Simulation summary

formula	symmetry	case	theory	²⁷Al quadrupolar coupling constant [MHz]	local spin population from Voronoi analysis [electrons]
wurtzite AlN	P6₃mc, #186	V_N–Zn_Al complex, charge -1, spin 1/2, about Cs symmetry, nucleus: Al with 3 N at 1.90 to 1.94 Å, 3.11 Å from the atom with the most spin, mean of 2 alike	PBEsol on HSE06 geometries	6.25	0.162
alpha-Al₂O₃	R3̄c, #167	Co_Al, charge -1, spin 3/2, about C3 symmetry, nucleus: Al with 6 O at 1.89 to 1.93 Å, 2.7 Å from the atom with the most spin	r²SCAN on HSE06 geometries	1.16	-0.001